| Formula | Functional | Equivalent oxide thickness [nm] |
|---|---|---|
| three-coordinated nitrogen with a neighboring niobium atom in a 2 nm HfO2 dielectric with a 1.3 nm SiO2 underlayer | GGA-PBEsol | 1.75 |